Calculations on dilute-limit Si incorporation in scandium indium oxide Sc6In2O [Fm-3m] with r2SCAN (remark: it replaces In) yield a solution energy at the solubility limit of 0.70 eV and a volume change of -9.8 Å³ per solute atom.
With r2SCAN, we obtain for a dilute B-on-Si substitution in yttrium rhodium silicide Y3Rh2Si3 [Cmcm] a solution energy at the solubility limit of 1.00 eV and a volume change of -4.2 Å³ per solute atom.